Computed values

When an N dangling bond (backed by two Si) with S in place of the N near the interface of nitrided SiO2 on Si(001) (2.0 Å into the amorphous SiO2 from interface 2) is calculated with HSE06 (remark: one site in one model; shallow levels aren't counted), the stable charge across the gap of Si is 0.00 e.